DFT results

Calculations on the carbon–tellurium complex (CSi–TeSi) in diamond cubic Si (Fd3̄m) (defect charge 0, point group C3v) with RPBE at r²SCAN's lattice yield a mean distance from C to 3 Si neighbours (for the defect's C, 64-site cell, one k-point) of 1.891 Å.